DFT results

Compound, Symmetry, Method, Theoretical VBM–CBM gap [eV]
YHTeSe, No. 6, HSE06+D3, 1.67
silver copper gallium oxide (AgCu2GaO4), No. 121, HISS, 2.95